Calculated properties

Compound & Case & Theory & Remark & Result \\
\hline
Ru(acac)2(CO)$_{2}$* → Ru(acac)2(CO)* + CO* step on ruthenium (0001) bearing 7.5 adsorbed O atoms per nm² & 1.59 nm² cell, acac: acetylacetonate & harmonic transition-state theory on RPBE//rev-vdW-DF2 & may be too fast, as any rise to the separated fragments isn't counted; the reactant is unbound in this method, so this means little & log10 k$_{f}$(200 °C) in s⁻¹ 8.2; log10 k$_{f}$(300 °C) in s⁻¹ 9.0; log10 k$_{f}$(400 °C) in s⁻¹ 9.6 \\
decomposition of surface-bound MoCl$_{5}$ to surface-bound MoCl$_{4}$ and Cl on Mo(321) with 7.2 coadsorbed CH$_{3}$ per nm² & 1.11 nm² cell & harmonic transition-state theory on RPBE//rev-vdW-DF2 & the layer rearranges into a higher form than its reference, and a lower one may exist; the search may have missed a lower arrangement of the layer; may be too fast, as any rise to the separated fragments isn't counted; the reactant is unbound in this method, so this means little & log10 k$_{f}$(200 °C) in s⁻¹ 10.1; log10 k$_{f}$(300 °C) in s⁻¹ 10.5; log10 k$_{f}$(400 °C) in s⁻¹ 10.9 \\
*Rh(CH$_{2}$CHCH$_{2}$)(CO)$_{2}$ → *Rh(CH$_{2}$CHCH)(CO)$_{2}$ + *H on Rh(211) predosed with hydrogen to 11.2 atoms nm⁻² & 1.07 nm² cell & harmonic transition-state theory on optB88-vdW//rev-vdW-DF2 & the same calculation in rev-vdW-DF2 missed its lab check on clean surfaces' barriers; the layer rearranges into a higher form than its reference, and a lower one may exist; may be too fast, as any rise to the separated fragments isn't counted & log10 k$_{f}$(200 °C) in s⁻¹ 7.2; log10 k$_{f}$(300 °C) in s⁻¹ 8.3; log10 k$_{f}$(400 °C) in s⁻¹ 9.0; decadic logarithm of the reactive sticking coefficient at 300 °C in the absence of blocking by the layer 0.0 \\
decomposition of surface-bound H$_{2}$O to surface-bound OH and H on Ir(211) with 14.6 coadsorbed F atoms per nm² & 1.09 nm² cell & harmonic transition-state theory on optB88-vdW//rev-vdW-DF2 & the same calculation in rev-vdW-DF2 missed its lab check on clean surfaces' barriers; the layer has a lower arrangement that the search missed; the barrier may be too high, as the path starts above the reactants' lowest state; the layer rearranges into a higher form than its reference, and a lower one may exist & log10 k$_{f}$(200 °C) in s⁻¹ -13.4; log10 k$_{f}$(300 °C) in s⁻¹ -8.7; log10 k$_{f}$(400 °C) in s⁻¹ -5.4; decadic logarithm of the reactive sticking coefficient at 300 °C in the absence of blocking by the layer -10.0 \\